Formula; Symmetry; Case; Theory; Harmonic average of the effective mass of holes over crystal directions [mₑ]
Ga2 In1 O6 Y1; No. 164; ε_biax = +1.5% in the (0001) plane; DFT-LDA; 1.910
YAlN2; R-3m; -; TPSS; 0.431
Cl2 H1 Na1 Zn1; No. 47; P = 15 GPa; DFT (PBEsol); 0.920
Cd1 S4 Se1 Zn4; No. 160; +2.25% shear, axes [1-100] and [0001]; DFT (PBEsol); 0.347